We ran PBEsol on HSE06 geometries on a pair made of aluminum-site yttrium and aluminum-site hafnium in α-Al₂O₃ (charge 0, spin 1/2, about C3 symmetry, nucleus: Al with 6 O at 1.82 to 1.99 Å, 2.9 Å from the atom with the most spin, mean of 3 alike) (remark: the isotropic part lacks core polarization) and found that its ²⁷Al isotropic hyperfine coupling constant is 9.70 MHz and its ²⁷Al dipolar hyperfine coupling b (A∥ = a_iso + 2b) is 0.41 MHz.

When a pair made of aluminum-site titanium and aluminum-site beryllium in aluminum nitride AlN (charge -1, spin 1/2, about Cs symmetry, nucleus: Al with 4 N at 1.88 to 1.90 Å, 2.94 Å from the atom with the most spin, mean of 2 alike) is calculated with DD-PBE0 on HSE06 geometries (remark: the isotropic part lacks core polarization), the ²⁷Al isotropic hyperfine coupling constant is 14.1 MHz and the ²⁷Al dipolar hyperfine coupling b (A∥ = a_iso + 2b) is 0.61 MHz.